{"compound": "Mn6Co5In", "space_group": "Cmmm", "method": "r²SCAN", "highest magnetic moment on any atom [μ_B]": 3.37, "magnetisation μ0M [T]": 2.08, "Fermi-level spin polarization magnitude [%]": 48, "energy change from FM to the most stable non-FM ordering [meV per magnetic atom]": 52}
{"compound": "Zn2SnSiAs4", "space_group": "I-4, No. 82", "method": "r2SCAN+rVV10", "K0 [GPa]": 71}
{"compound": "CaNi6Ge4", "space_group": "P-6m2", "method": "r²SCAN", "rigidity modulus [GPa]": 57, "Young's modulus of elasticity [GPa]": 153}
{"compound": "Rb4ZrSe4", "space_group": "P4_2/nmc, No. 137", "method": "r2SCAN+rVV10", "D_calc [g/cm^3]": 3.65, "decomposition energy (negative if stable) [meV per atom]": -29, "atomization energy per atom [eV/atom]": 3.74}
{"compound": "ZnC4O4N6H10Cl2", "space_group": "P2_1/c, No. 14", "method": "an optimally tuned hybrid (PBE-based)", "tuned percentage of short-range HF exchange [%]": 47.0, "position variance ⟨r²⟩ − ⟨r⟩² of the tuning Wannier function [Å²]": 1.79}
{"compound": "Sc3TaN4", "space_group": "R-3m, No. 166", "method": "r²SCAN", "net magnetization [Bohr magnetons per atom]": 0.0}
{"compound": "YMg3Ni", "space_group": "Cmcm", "method": "r2SCAN+rVV10", "K0 [GPa]": 51}
{"compound": "MgInCrO4", "space_group": "Imma, No. 74", "method": "the spin-polarised Bethe-Salpeter equation (on G0W0's levels from HSE06)", "lowest d–d excitation energy from the Bethe–Salpeter equation [eV]": 1.85}
{"compound": "Sc2GeTe4", "space_group": "C2/m, No. 12", "method": "r²SCAN", "ε∞ (r2SCAN)": 14.78}
{"compound": "monoclinic AlNbO4", "space_group": "C2/m, No. 12", "method": "r²SCAN", "ΔE for the lowest-energy site swap of two unlike atoms [eV]": 2.29}
{"compound": "CaLa4N4", "space_group": "I4/m, No. 87", "method": "r2SCAN+rVV10", "K0 [GPa]": 84}
{"compound": "CuHgTe2", "space_group": "I-42d, No. 122", "system": "(100) surface", "method": "r2SCAN+rVV10", "surface energy σ [J/m^2]": 0.5}
{"compound": "BaGaAlSe4", "space_group": "P4/nbm, No. 125", "method": "r2SCAN+rVV10", "ΔEf [eV/atom]": -1.4}
{"compound": "Fe5B6", "space_group": "Cmmm, No. 65", "method": "r²SCAN", "D_calc [g/cm^3]": 6.60, "decomposition energy (negative if stable) [meV per atom]": 54, "atomization energy per atom [eV/atom]": 5.68, "electronic density of states at the Fermi level N(EF) [per eV per atom]": 0.47}
{"compound": "ScHfBi", "space_group": "I4/mmm", "system": "no spin", "method": "r2SCAN+rVV10", "D_calc [g/cm^3]": 10.17, "atomization energy per atom [eV/atom]": 4.97, "electronic density of states at the Fermi level N(EF) [per eV per atom]": 0.91}
{"compound": "rutile TiO2", "space_group": "P42/mnm", "method": "RPA on RPBE's orbitals, for r2SCAN's lowest face", "surface energy in the random phase approximation [J/m^2]": 0.85}